Computed values

compound, space group, case, theory, remark, result
S2 Se2 Ta1 W1, P3m1, -, DFT (LDA), -, density of electronic states g(E) within roughly 0.4 eV on either side of the Fermi level 0.347 states/eV per atom
N2 Ru1 V1, P-6, on the lattice of TaRuN2, DFT-PBEsol, -, density of electronic states g(E) within roughly 0.4 eV on either side of the Fermi level 0.884 states/eV per atom
C1 N5 Nb2 Zr4, Pm, +2% biaxial strain in the (100) plane, DFT-PBE, -, density of electronic states g(E) within roughly 0.4 eV on either side of the Fermi level 0.353 states/eV per atom
Mo1 Nb1 Te4, Pmma, at 2 GPa, rVV10, doubtful, density of electronic states g(E) within roughly 0.4 eV on either side of the Fermi level 0.529 states/eV per atom
C5 Ge1 Sn6, P3m1, at 8 GPa, DFT-PBEsol, -, density of electronic states g(E) within roughly 0.4 eV on either side of the Fermi level 0.152 states/eV per atom
Ag1 Al9 Cu1 Ir1, P4mm, -, DFT-PBEsol, -, density of electronic states g(E) within roughly 0.4 eV on either side of the Fermi level 0.343 states/eV per atom
Al4 Cu1 Ti1, Cmme, -, DFT (LDA), -, density of electronic states g(E) within roughly 0.4 eV on either side of the Fermi level 0.592 states/eV per atom
CSi2, P3m1, -, revPBE, -, density of electronic states g(E) within roughly 0.4 eV on either side of the Fermi level 0.226 states/eV per atom
S3 Sn1 Te1 W1, P-6m2, -, DFT (LDA), -, density of electronic states g(E) within roughly 0.4 eV on either side of the Fermi level 0.229 states/eV per atom
HfZrVRe3, P63mc, +1.5% biaxial strain in the (0001) plane, DFT (LDA), -, density of electronic states g(E) within roughly 0.4 eV on either side of the Fermi level 0.810 states/eV per atom
MnFe2Co4Ni5, Pmmm, at 12 GPa, r2SCAN+rVV10, -, density of electronic states g(E) within roughly 0.4 eV on either side of the Fermi level 0.656 states/eV per atom; spin polarisation in the vicinity of the Fermi level -50.93 %; largest single-site spin moment (m_max) 3.205 Bohr magnetons
Ge2 Pd6 Si1, P-62c, -, DFT-PBEsol, -, density of electronic states g(E) within roughly 0.4 eV on either side of the Fermi level 0.236 states/eV per atom